Formula	Symmetry	Case	Theory	Remark	Result
Mo substituting for Al at the coincidence interface of RuAl(110) with Ta-terminated WC-type TaN(0001)	-	substituting on the most compressed Al site, one solute atom per 1.51 nm², matched at 6:10 surface cells, rotated by 24.7°, TaN strained by 1.6% and -0.5%	DFT (r2SCAN)	not checked against measurements; an idealized interface, with no sites tried inside the TaN	segregation energy E_seg (zero: solute substituting in bulk RuAl, negative: bound) 0.33 eV
reactant complex of the gas-phase silylation Ni(acac)2 + SiH2Cl2 → Ni(SiHCl2)(acac) + Hacac	-	triplet; Hacac: acetylacetone (enol), acac: acetylacetonate	ωB97X-V	-	bond length d_Ni–Cl of the additional bond between the two reacting species 2.79 angstrom; MBO(Ni–Cl) for the additional bond between reactants 1 and 2 0.16; sum of Hirshfeld charges on the atoms of the first reactant -0.01 e; summed atomic spin populations Σρ_spin of the reactant 1 fragment 1.98
beta-Ga2O3	No. 12	N replacing O (NO), charge 0, at a 3-fold site of O, Cs symmetry, atom: the defect's N, with 3 Ga as neighbours	DFT (r2SCAN)	-	Einstein frequency along the stiffest axis (all other atoms fixed) 706 1/cm; Einstein wavenumber along the intermediate principal axis (all other atoms fixed) 695 1/cm; ν̃_E (softest axis, all other atoms fixed) 341 1/cm
amorphous Ga-Zn oxide (Ga:Zn = 1:5)	-	Zn atom (bonded to 4 O; 3.75 Å from the defect) at an O vacancy holding one H (charge -1; as H on metal; the missing O was bonded to 4 Zn; nearest metals Zn at 1.6 Å, Zn at 1.7 Å, Zn at 1.7 Å, Zn at 2.2 Å and Zn at 3.5 Å)	HSE06 on r2SCAN geometries	such values missed their lab check; a learned potential made the glass; metals trap two of the electrons, and in HSE06 such forms are almost never as stable as charge +1	⁶⁷Zn NQCC (C_Q) 20.5 MHz
(101) surface of α-cristobalite SiO2 with 4.9 Q³ silanols/nm²	-	band of the N-C stretch of CH3 bonded to N (mixed with the N-C stretch of CH2 bonded to C and N; the higher in wavenumber of 2 such; one mode per cell) at the reacting site after the step O-H* + Hf(NEtMe)4 → O-Hf(NEtMe)3* + HNEtMe, 1.6 nm² surface cell	r2SCAN+rVV10	not checked against measurements; the product may have lower forms	per-cell infrared absorption intensity for light polarized normal to the surface 13 km/mol
one Ga atom on free-standing monolayer 1H-MoTe2 with one Te vacancy in the upper face	-	-	RPBE on r2SCAN+rVV10 geometries	the same calculation in r2SCAN+rVV10 missed its lab check	adsorption energy at the most stable site, relative to the isolated atom (positive = bound) 2.47 eV; saddle-point energy for permeation relative to the free atom 0.81 eV; most favorable site energy, adatom on the perfect sheet as reference -1.71 eV; ETS for penetration vs. adatom on the pristine sheet 1.57 eV
a-GaZnO (Ga:Zn = 1:2)	-	O atom (bonded to 1 Ga and 2 Zn; 2.84 Å from the defect) at an O vacancy holding one H (charge +1; as H on metal; the missing O was bonded to 2 Ga and 1 Zn; nearest metals Ga at 2.1 Å, Zn at 2.3 Å, Ga at 2.4 Å, Ga at 3.0 Å and Zn at 3.2 Å)	DFT (r2SCAN)	not checked against measurements; a learned potential made the glass; includes a lasting rearrangement of the glass; without the cell's charged background, about 0.2 eV higher per unit of positive charge; with the core hole its sign may differ	O 1s BE shift (initial state only) vs. mean O BE of the defect-free film -0.37 eV; initial-state ΔBE(O 1s) vs. the same atom without the defect -0.19 eV
monoclinic HfO2	-	complex of Nb replacing Hf and Zr replacing Hf (NbHf–ZrHf), charge -1, spin 1, about C1 symmetry, nucleus: Zr with 7 O at 1.99 to 2.28 Å, part of the defect, 3.92 Å from the atom with the most spin	r2SCAN on HSE06 geometries	hardly checked against measurements for such a metal; the isotropic part is numerically unsure by about 3 MHz; the isotropic part lacks core polarization; in a test radical the isotropic part was over 25% off the all-electron value	isotropic component of the ⁹¹Zr hyperfine tensor 1.86 MHz